First-principles data

Ti3Ir2CoAl3 (space group P-62m) by GGA-PBEsol -> ΔEf -0.76 eV/atom
FePt2Sb (space group I4/mmm) by r²SCAN -> ΔEf -0.09 eV/atom
F6RhSr (space group R-3) by SevenNet-l3i5 (machine-learned potential) -> ΔEf -2.48 eV/atom
ZnHfO3 (space group R3c) by r2SCAN+D3(BJ)-ATM -> ΔEf -2.89 eV/atom